Crystal & Space group & Functional & Heat of formation [eV/atom] \\
\hline
K$_{2}$GaPuBr$_{6}$ & P2$_{1}$/c & r2SCAN+U & -1.71 \\
C$_{10}$H$_{10}$N$_{2}$NiS$_{8}$ & P2$_{1}$/c & r2SCAN+rVV10 & -0.02 \\